First-principles data

| Compound | Space group | Theory | Remark | Ratio of bulk modulus to shear modulus | Longitudinal speed of sound [km s⁻¹] | Speed of sound (transverse waves) [km s⁻¹] | Average acoustic velocity [km s⁻¹] | T_D [K] | Glass limit of κ_lat [W/mK] |
|---|---|---|---|---|---|---|---|---|---|
| Na3YC3O9 | Ama2, no. 40 | DFT-r2SCAN | - | 2.12 | 6.23 | 3.35 | 3.74 | 490 | 1.4 |
| ordered Hg0.5Zn0.5S | P3m1, no. 156 | DFT-r2SCAN | - | 2.94 | 3.96 | 1.91 | 2.15 | 227 | 0.54 |
| Mg6La5Sr | Immm, no. 71 | DFT-r2SCAN | metallic, and in good metals electrons carry most of the heat | 1.62 | 3.76 | 2.19 | 2.43 | 227 | 0.45 |
| Pd4NiV5 | P4/mmm, no. 123 | DFT-r2SCAN | metallic, and in good metals electrons carry most of the heat | 2.14 | 5.51 | 2.96 | 3.30 | 410 | 1.1 |
| C2H4N8O2Zn | C2/c, no. 15 | r2SCAN+rVV10 | - | 3.60 | 4.66 | 2.10 | 2.37 | 330 | 1.1 |
| C13H13ClN4O | P-1, no. 2 | r2SCAN+rVV10 | - | 1.94 | 3.77 | 2.09 | 2.32 | 327 | 0.99 |
| Ta5VW2 | I4/mmm | DFT-r2SCAN | metallic, and in good metals electrons carry most of the heat | 3.27 | 4.30 | 2.00 | 2.26 | 261 | 0.70 |
| CrCoN2 | I-42d, no. 122 | DFT-r2SCAN | metallic, and in good metals electrons carry most of the heat | 3.30 | 6.99 | 3.25 | 3.66 | 499 | 1.6 |
| MoMn2Se4 | P1, no. 1 | DFT-r2SCAN | - | 1.60 | 3.23 | 1.89 | 2.09 | 222 | 0.49 |
| In3Zr5S | P63/mcm, no. 193 | DFT-r2SCAN | metallic, and in good metals electrons carry most of the heat | 1.59 | 5.35 | 3.13 | 3.47 | 372 | 0.84 |
| Dy2OsB6 | Pbam | DFT-r2SCAN | metallic, and in good metals electrons carry most of the heat | 1.09 | 6.98 | 4.48 | 4.92 | 665 | 1.8 |
| Cd8Sr3Ge4 | I4/mmm, no. 139 | DFT-r2SCAN | metallic, and in good metals electrons carry most of the heat | 1.67 | 3.79 | 2.19 | 2.43 | 249 | 0.54 |
| C10H18N2O2 | P-1 | r2SCAN+rVV10 | - | 2.18 | 3.82 | 2.04 | 2.28 | 332 | 1.1 |
| CrCuGeS4 | Imma, no. 74 | DFT-r2SCAN | - | 1.86 | 6.17 | 3.45 | 3.84 | 441 | 1.1 |
| O3-TiNaS2 | - | DFT-r2SCAN | - | 1.48 | 6.31 | 3.76 | 4.17 | 470 | 1.1 |
| Al3AgSc2 | Fmmm, no. 69 | DFT-r2SCAN | metallic, and in good metals electrons carry most of the heat | 1.45 | 6.45 | 3.87 | 4.28 | 481 | 1.1 |
| V2MgCu2O8 | P21/c, no. 14 | DFT-r2SCAN | - | 2.21 | 6.28 | 3.34 | 3.73 | 487 | 1.4 |
| ordered CuTe0.25Se0.5S0.25 | I-4, no. 82 | DFT-r2SCAN | metallic, and in good metals electrons carry most of the heat | 5.61 | 4.05 | 1.54 | 1.74 | 190 | 0.53 |
| PbYb3O | Pm-3m, no. 221 | DFT-r2SCAN | metallic, and in good metals electrons carry most of the heat | 1.35 | 3.42 | 2.09 | 2.31 | 245 | 0.54 |
| Ag5RhY6 | Cmmm, no. 65 | DFT-r2SCAN | metallic, and in good metals electrons carry most of the heat | 2.74 | 4.04 | 2.00 | 2.25 | 235 | 0.55 |
| VAl4MgO8 | R3m, no. 160 | r2SCAN+U | - | 1.94 | 9.40 | 5.20 | 5.79 | 811 | 2.4 |
| Ni3PtGa2 | Cmmm | DFT-r2SCAN | metallic, and in good metals electrons carry most of the heat | 2.97 | 4.99 | 2.41 | 2.71 | 349 | 1.0 |
| (O2)Bi2F6 | Cmce | r2SCAN+rVV10 | - | 1.32 | 2.80 | 1.72 | 1.90 | 229 | 0.57 |
| Heusler AlTiZr2 | - | DFT-r2SCAN | metallic, and in good metals electrons carry most of the heat | 2.52 | 5.46 | 2.79 | 3.12 | 342 | 0.83 |